compound	case	method	remark	result
bare W(110) surface	tetrakis(ethylmethylamido)hafnium adsorbed on a full inhibitor layer of bis(dimethylamino)dimethylsilane (bound by SiMe2(NMe2)2 → SiC4H12N* + C2H6N*; 1.3 per nm²), 1.48 nm² supercell	r2SCAN+rVV10	-	shortest H···H distance between the molecule and an inhibitor 2.12 Å; elevation of the precursor's Hf above the highest non-hydrogen atom of the undisturbed layer 3.5 Å; sum of the Bader net atomic charges over the adsorbed molecule -0.01 e
bare Ru(0001) surface	methoxo(methyl)bis(methylcyclopentadienyl)hafnium adsorbed on a full inhibitor layer of acetic acid (bound by AcOH → C2H3O2* + ½ H2; 7.6 per nm²), 1.57 nm² supercell	r2SCAN+rVV10	-	shortest H···H distance between the molecule and an inhibitor 2.20 Å; elevation of the precursor's Hf above the highest non-hydrogen atom of the undisturbed layer 4.2 Å; sum of the Bader net atomic charges over the adsorbed molecule 0.00 e
bare TiN(100) surface	tricarbonyl(trimethylenemethane)ruthenium adsorbed on a full inhibitor layer of N,N-dimethylaniline (bound by PhNMe2 → C8H10N* + ½ H2; 2.2 per nm²), 1.78 nm² supercell	r2SCAN+rVV10	its electronic state is in doubt	shortest H···H distance between the molecule and an inhibitor 2.21 Å; elevation of the precursor's Ru above the highest non-hydrogen atom of the undisturbed layer 2.5 Å; sum of the Bader net atomic charges over the adsorbed molecule -0.02 e